zinc blende GaAs, pair made of a Si substitutional on Ga and a N substitutional on As, lowest formation energy configuration for each q by DFT-HSE06 (remark: a charge isn't stable at this strain) → formation energy shift for q = -1 at EF = EV under +2% in-plane biaxial strain on (001), energetically preferred orientation 53 meV
amorphous-phase InGaZnO4, O atom (of a hydroxyl; neighbours In at 2.05 Å (which has 6 O), In at 2.12 Å (6 O); H at 0.978 Å; 0.98 Å from the defect) at interstitial H (charge +1; as a hydroxyl; nearest metals Ga at 2.3 Å, In at 2.5 Å, Zn at 2.5 Å, In at 2.8 Å and In at 3.4 Å), 1 eV broadening applied, energy calibrant: measured ZnO peak by LAK with a full core hole on r2SCAN geometries (remark: such values missed their lab check; a learned potential made the glass; includes a lasting rearrangement of the glass) → X-ray absorption onset E_onset at the O K edge (0.25 Mb criterion) 533.46 eV, spectral centroid Ec of the oxygen K-edge absorption in the range 528 to 548 eV 539.51 eV, photon energy of the 1st of 2 absorption maxima at the oxygen K edge 535.8 eV, O K-edge XAS peak position (peak 2 of 2) 539.9 eV
amorphous SiO2 with 4.1 F per nm², etch step (*O)2SiF2 + CF3(g) → (*O)SiF2• + *OCF3 (CF3• breaking the Si-O back bond, from the O side; once the site has reacted with 1 HF), at a site where one Si atom starts bonded to F at 1.56, F at 1.57, O at 1.60, O at 1.60 Å, 1.45 nm² cell by ωB97M-V//r2SCAN+rVV10 with a CCSD(T) cluster correction (remark: not checked against measurements; a structure isn't fully relaxed; one patch of a glass that a learned potential made; one site of one small amorphous model; the surface is metastable, as it has a lower form) → E_ads before reaction (negative = bound) -0.30 eV, energy of reaction, separated reactants to product 1.06 eV
baddeleyite-type HfO2, pair made of the Li interstitial and a Si substitutional on Hf, charge 0, spin 1/2, about C1 symmetry, nucleus: Si with 3 O at 1.64 to 1.67 Å and 1 Li at 2.36 Å, part of the defect and with the most spin by PBEsol on HSE06 geometries (remark: this charge is never the stable one) → Voronoi spin population of the atom 0.495 electrons
one antimony atom adsorbed on the bare (0001) face of β-phase Si3N4 by HSE06+D3(BJ)//r2SCAN+rVV10 (remark: not checked against measurements; the surface is metastable, as it has a lower form) → Ead, free-atom reference (negative for exothermic adsorption) -3.244 eV
a-InZnO (In:Zn = 1:3), O atom (of a hydroxyl; neighbours Zn at 2.00 Å (which has 4 O), Zn at 2.01 Å (4 O), Zn at 2.07 Å (5 O); H at 0.968 Å; 0.97 Å from the defect) at an O vacancy holding two H (charge +2; as one H on metal and a hydroxyl; the missing O was bonded to 3 In and 1 Zn; nearest metals Zn at 1.7 Å, In at 2.0 Å, In at 2.6 Å, In at 3.0 Å and In at 3.6 Å) by r2SCAN ΔSCF (remark: a learned potential made the glass; without the cell's charged background, about 0.2 eV higher per unit of positive charge) → oxygen 1s core-level binding energy minus its mean value in the film without defects 2.14 eV
monoclinic ZrO2 [P21/c], C on O's site next to La on Zr's site, charge 0, spin 1/2, on the O site with 4 Zr at a mean 2.21 Å, about C1 symmetry, nucleus: O with 3 Zr at 2.03 to 2.16 Å, 4.55 Å from the atom with the most spin by DFT-HSE06 → spin-up minus spin-down p occupation in the atom's PAW sphere 0.011 electrons
uncovered (100) face of Si0.5Ge0.5, reconstructed into asymmetric dimers with primitive (2×2) periodicity, N atom (bonded to 2 C and Si) of intact adsorbed SiMe2(NMe2)2, at a coverage of 0.82/nm² by PBEsol ΔSCF on r2SCAN+rVV10 geometries (remark: its lab check passed, but had no case like this; one random arrangement of the alloy; at best metastable, as a reacted form is lower) → BE(N 1s) relative to E_vac of the surface prior to adsorption (single-line experimental calibration) 404.58 eV
the reactant complex of the gas-phase oxidative addition Ru(cymene) + Si2H6 → Ru(cymene)(SiH3)2, triplet; cymene: p-cymene by PW6B95-D3(BJ)//ωB97X-D3(BJ) (ωB97X-V for some structures) (remark: not checked against measurements) → H_rel (298 K, separated reactants as zero) -18.2 kJ mol⁻¹
clean (001) surface of anatase TiO2, etch step COF2(g) → COF (on 1 O and 1 Ti) + F (on 1 Ti) (COF2 breaking its C-F bond), 1.28 nm² surface cell by RPBE//r2SCAN+rVV10 (remark: not checked against measurements; a barrierless path may exist; a higher saddle may lie on the way; the path starts from an adduct; the saddle covers only a later part of the step; the surface is metastable, as it has a lower form) → activation barrier relative to the adsorbed state 0.91 eV, TS energy relative to separated reactants -0.63 eV
a-InZnO (In:Zn = 1:5), 14 non-hydroxyl O atoms (those within 4 Å of the defect) at interstitial H (charge +1; as a hydroxyl; nearest metals Zn at 2.3 Å, Zn at 2.4 Å, In at 2.5 Å, In at 2.7 Å and Zn at 2.9 Å) by DFT-r2SCAN (remark: not checked against measurements; a learned potential made the glass; without the cell's charged background, about 0.2 eV higher per unit of positive charge) → average initial-state O 1s core-level binding energy shift relative to the same atoms in the defect-free structure 0.07 eV
reaction MoO2(acac)2* → MoO(acac)2* + O* on Mo(321) precovered with 5.4 CH3 per nm², 1.67 nm² cell, acac: acetylacetonate by harmonic transition-state theory on optB88-vdW//rev-vdW-DF2 (remark: the same calculation in rev-vdW-DF2 missed its lab check on clean surfaces' barriers; the layer rearranges into a higher form than its reference, and a lower one may exist; the barrier may be far too high, as the path may not begin at the reactant's lowest pose; the search may have missed a lower arrangement of the layer; may be too fast, as any rise to the separated fragments isn't counted) → log10(kf/s⁻¹) at 200 °C -2.7, log10(kf/s⁻¹) at 300 °C 0.2, log10(kf/s⁻¹) at 400 °C 2.2
3C-GaP, pair made of the H interstitial and an O substitutional on P, charge +1, spin 1/2, about Cs symmetry, nucleus: Ga with 4 P at 2.35 to 2.36 Å, 3.73 Å from the atom with the most spin, mean of 2 alike by DFT-HSE06 (remark: this charge is never the stable one; the isotropic part lacks core polarization) → ⁶⁹Ga isotropic hyperfine coupling 73.4 MHz, dipolar hyperfine coupling T(⁶⁹Ga) (A∥ = A_iso + 2T) 5.09 MHz
rock salt Zn0.67Mg0.33O with S on 2.08% of the anion sites, zero pressure, one Zn32Mg16O47S SQS by DFT (LDA) (remark: the same calculation in r2SCAN+rVV10 missed its lab check) → E − Ewz 73.2 meV per formula unit
a-InZnO (In:Zn = 1:1), 9 non-hydroxyl O atoms (those within 4 Å of the defect) at interstitial H (charge -1; as a hydroxyl; nearest metals Zn at 2.4 Å, Zn at 2.5 Å, Zn at 2.6 Å, Zn at 2.8 Å and In at 3.3 Å) by DFT-r2SCAN (remark: not checked against measurements; a learned potential made the glass; it may ionize in a larger cell; metals trap two of the electrons, and in HSE06 such forms are almost never as stable as charge +1; without the cell's charged background, about 0.2 eV higher per unit of positive charge) → average initial-state O 1s core-level binding energy shift relative to the same atoms in the defect-free structure -0.03 eV
Ni(CH2CHCH2)* → Ni(CH2CCH2)* + H* on the Ni-terminated (100) surface of δ-Ni2Si (b < a < c setting) with 8.6 SiCl/nm² preadsorbed, surface cell area 1.05 nm² by optB88-vdW//rev-vdW-DF2 (remark: the same calculation in rev-vdW-DF2 missed its lab check on clean surfaces' barriers; the layer rearranges into a lower form than its reference; the layer has a lower arrangement that the search missed; counts from the reactant's rearranged layer; the top may be too high, as its layer is in a higher form than the reactant's; a lower path may have been missed; no saddle, and the path may rise further) → energy of the highest point on the proposed path relative to the adsorbed reactant 3.46 eV
zinc blende InP [#216], Pt substitutional on In, net spin moment: 3 μB for charge 0, 2 μB for charge -1 by HISS + one-dimensional multiphonon theory with HSE06 coupling (remark: the spin is unsure; from an extrapolated curve; other routes probably dominate; such values missed their lab check badly, and real capture can be far faster) → direct nonradiative multiphonon hole capture cross section at T = 300 K, initial charge state -1 2.4e-20 cm²
amorphous In-Ga-Zn-O (In:Ga:Zn = 1:1:4), O atom (bonded to 4 Zn; 3.49 Å from the defect) at an O vacancy holding one H (charge -1; as H on metal; the missing O was bonded to 1 In and 2 Zn; nearest metals Zn at 1.6 Å, Zn at 1.8 Å, In at 1.8 Å, Zn at 2.8 Å and In at 2.9 Å) by DFT-r2SCAN (remark: such values missed their lab check; a learned potential made the glass; metals trap two of the electrons, and in HSE06 such forms are almost never as stable as charge +1) → ¹⁷O QCC (C_Q) 0.90 MHz, asymmetry parameter η of the electric field gradient tensor 0.87
aqueous [WO(C6H4O2)(OH)(H2O)2], distorted octahedral, doublet, ligand bound by 2 phenolic O; ligand, in any protonation state: catecholate by ωB97M-V/SMD//B3LYP-D4 with no outer waters → W spin population 0.97
solid Gd(bipy)(hfac)3, molecular crystal (hypothetical), prototype: Tb analogue, space group: P-1, f.u. per primitive cell: 4, disorder: approximated by an ordered model by rev-vdW-DF2 (remark: this method missed its lab check on differences between like compounds; this functional's sublimation energies depend on the pseudopotentials) → ΔE_sub (static, no vibrations) 166.8 kJ mol⁻¹, ΔH_sub(298 K) estimated as ΔE_static − 2RT 161.8 kJ mol⁻¹, negative of the intermolecular contribution to the lattice energy (−U_inter) 183.1 kJ mol⁻¹, ΔE_intra (crystal conformation → relaxed gas-phase conformation) -16.3 kJ mol⁻¹
AlH2I on the Al-terminated (10-11) surface of Ni2Al3 by detailed balance with unit sticking on RPBE//rev-vdW-DF2 (remark: the same calculation in rev-vdW-DF2 missed its lab check on binding energies) → log10 k_des (s⁻¹) at 200 °C -3.0, log10 k_des (s⁻¹) at 300 °C 0.4, log10 k_des (s⁻¹) at 400 °C 2.8
clean Si(111)-(2×2) adatom–rest-atom surface, S atom (bonded to H and C, and to Si of the surface) of intact adsorbed EtSH, at a coverage of 0.65/nm² by PBEsol ΔSCF on r2SCAN+rVV10 geometries (remark: not checked against measurements; the real surface's full reconstruction is left out; at best metastable, as a reacted form is lower; less sure, as electrons probably drifted into a level that the hole pulls down) → ΔBE(S 2p3/2) vs. S bonded to H and C in EtSH(g) 0.14 eV
monoclinic (P21/c) ZrO2 with Sr on 6.25% of the cation sites and Ta on 12.5% of the cation sites, stress-free, one quasi-random Zr26Ta4Sr2O64 cell by r2SCAN+rVV10 → average Born effective charge of Ta 6.19 e, average Born effective charge of Zr 5.33 e, average Born effective charge of Sr 2.63 e, average Born effective charge of O -2.64 e
Hf [P63/mmc], Ga migration by the vacancy mechanism, on Hf's site, paired with a vacancy of Hf by RPBE on r2SCAN geometries (remark: the same calculation in r2SCAN missed its lab check on differences between solutes) → diffusion activation energy at the equilibrium vacancy concentration 3.02 eV, Q at fixed vacancy concentration 0.77 eV